Q: What does r2SCAN+rVV10 give for the band of the Pt-C stretch of CH3 bonded to Pt (mixed with the skeletal bend at C bonded to three C and Pt; skeletal bend at CH bonded to two C, Pt and Ru; one mode per cell) at the reacting site after the step Pt(MeCp)Me3 → C9H15Pt* + H* (Pt(MeCp)Me3 dissociates at a C-H bond of the ring's methyl) on clean Ru(0001) (1.0 nm² cell) (remark: the product may have lower forms)?
A: The mean length of the stretching bonds is 2.039 Å, the Cartesian force constant between the bond's two atoms (along the bond) is 11.1 eV/Å² and the share of the named motion in the band is 37 %.